{"formula": "SbTeCl", "sg": "P3m1", "case": "neutral Te-on-Cl antisite, 27-atom cell", "xc": "r2SCAN+D3(BJ)", "net spin magnetic moment per cell [μB]": 1, "highest spin moment of any atom [μB]": 0.305}
{"formula": "monoclinic sodium strontium thorium telluride (Na2SrThTe4)", "sg": "#10", "case": "Cl substituting for Te (Cl(Te)) (next to 3 Na, 1 Sr and 2 Th), 1-in-16 replacement", "xc": "r2SCAN", "net spin magnetic moment per cell [μB]": 1, "highest spin moment of any atom [μB]": 0.262}
{"formula": "Ag4Cl3Br", "sg": "I-42m", "case": "Se substituting for Cl (site 2 of 2), 1 in 12", "xc": "PBEsol", "remark": "doubtful", "net spin magnetic moment per cell [μB]": 0.333, "highest spin moment of any atom [μB]": 0.083}
{"formula": "orthorhombic lanthanum niobium oxide (La3NbO7)", "sg": "#20", "case": "Sr substituting for La (Sr(La)) (6-fold site), x_Sr = 8.33%", "xc": "PBEsol", "net spin magnetic moment per cell [μB]": 0.917, "highest spin moment of any atom [μB]": 0.111}
{"formula": "GeBi2Te4", "sg": "R-3m", "case": "Pd substituting for Ge, 1 in 4", "xc": "MVS", "net spin magnetic moment per cell [μB]": 1.999, "highest spin moment of any atom [μB]": 0.759}
{"formula": "rhombohedral bismuth iron aluminum oxide (Bi2FeAlO6)", "sg": "#148", "case": "neutral Fe-on-Bi antisite (Fe(Bi)), 40 atoms per supercell", "xc": "PBEsol", "remark": "not the ground state", "net spin magnetic moment per cell [μB]": 25, "highest spin moment of any atom [μB]": 3.874}
{"formula": "enargite-type Cu3PS4", "case": "Cr substituting for Cu (Cr(Cu)) (site 1 of 2), x_Cr = 16.7%", "xc": "SCAN+rVV10", "net spin magnetic moment per cell [μB]": 5, "highest spin moment of any atom [μB]": 4.125}
{"formula": "monoclinic magnesium cadmium mercury sulfide (Mg3Cd2HgS6)", "sg": "#8", "case": "Cu substituting for Cd (Cu(Cd)) (site 2 of 2), 1-in-6 replacement", "xc": "PBEsol", "net spin magnetic moment per cell [μB]": 0.999, "highest spin moment of any atom [μB]": 0.331}
{"formula": "orthorhombic InAl3PSb3", "sg": "#25", "case": "neutral Sb-site vacancy (V(Sb)) (site 3 of 3), 32 atoms per supercell", "xc": "r2SCAN", "net spin magnetic moment per cell [μB]": 1.002, "highest spin moment of any atom [μB]": 0.078}
{"formula": "La2ScFeO6", "sg": "P-1", "case": "neutral Li interstitial, 30-atom cell", "xc": "r2SCAN", "remark": "not the ground state", "net spin magnetic moment per cell [μB]": 14, "highest spin moment of any atom [μB]": 3.894}
{"formula": "2H-BaNiO3", "sg": "#194", "case": "Fe substituting for Ni (Fe(Ni)), 1-in-6 replacement", "xc": "OFR2", "net spin magnetic moment per cell [μB]": 1.999, "highest spin moment of any atom [μB]": 1.742}
{"formula": "beta-Si3N4", "sg": "P63/m", "case": "Nb substituting for Si, 1 in 18", "xc": "WC", "net spin magnetic moment per cell [μB]": 1, "highest spin moment of any atom [μB]": 0.662}